Computed values

[r2SCAN] B20 RuGe (P2₁3), uniaxially strained by -2% along [001]: E_strain = 2.922 meV atom⁻¹, uniaxial stress σ (positive in tension) = -3.373 GPa
[r2SCAN] CdZn6Te7 (R3m) (remark: without LO-TO splitting): highest optical phonon frequency at Γ = 199 cm⁻¹
[r2SCAN] Sc₂InAlN₄ (P4mm): cell volume per atom = 11.1 Å^3/atom
[MVS] SrAlGaS₂Se₂ (Ama2): conduction-band effective mass = 0.56 mₑ
[LDA] Ba₃Lu₂Se₆ (I4/mmm): cell volume per atom = 30.9 Å^3/atom
[PBEsol] Ba₂LuTaO₆ (Fm-3m): cell volume per atom = 14.5 Å^3/atom
[r2SCAN] YNi₆P₄ (P-6m2): DOS near E_F (about ±0.4 eV) = 0.490 states/eV per atom
[vdW-DF3-opt2] Ca2SCl2 (P-3m1): conduction-band effective mass = 0.66 mₑ
[HISS] rock-salt AlP: cell volume per atom = 15.8 Å^3/atom
[SevenNet-l3i5 (machine-learned potential)] Ga2AlPAs2 (P3m1): lowest optical phonon frequency at Γ (imaginary shown as negative) = 58.89 cm⁻¹
[PBEsol] Cd4In6O12Te (I-43m) (remark: doubtful): ε(0) = 10.5
[HSE06+BSE] NaRbSeO₄ (I-4): lowest direct exciton binding energy = 2.902 eV, lowest bright exciton energy = 4.479 eV, refractive index at λ = 589 nm from the Bethe–Salpeter equation = 1.540
[LDA] Ir₅Rh (P4/mmm): DOS near E_F (about ±0.2 eV) = 0.920 states/eV per atom
[r²SCAN+D3(BJ)-ATM] Mg₃InGaO₆ (R3m): lowest optical phonon frequency at Γ (imaginary shown as negative) = 63.95 cm⁻¹, ε_∞ (isotropic average) = 3.320, orientationally averaged refractive index in the long-wavelength limit = 1.822, n_e − n_o = -0.053
[TM] PtAg5 (P-62m): cell volume per atom = 16.5 Å^3/atom
[HISS] CaTl₂I₄ (C2/m), uniaxially strained by -1.2% along [010]: computed electronic band gap = 3.34 eV